With r²SCAN, we obtain for the substitutional-interstitial Ti-B pair (Ti on the Cu site) in copper (#225) (108-site supercell) a Ti–B distance in the lowest-energy configuration found of 2.59 angstrom.